Computed values

Calculations on the Zn-F pair (ZnSn–FO) in rutile SnO2 (charge 0, spin 1/2, about Cs symmetry, nucleus: Sn with 6 O at 2.01 to 2.08 Å, 4.71 Å from the atom with the most spin) with DD-PBE0 on HSE06 geometries (remark: the isotropic part lacks core polarization) yield an isotropic ¹¹⁹Sn hyperfine coupling constant A_iso of 13.6 MHz and an axial component b of the tin-119 hyperfine tensor (A∥ = A_iso + 2b) of 0.33 MHz.